the monoclinic Ca3IrO6 (10-1) surface (space group P2_1/c, No. 14) (O-terminated, with O beneath, from the bulk band edges) was studied in hybrid DFT (HSE06), where its ionization energy equals 6.77 eV.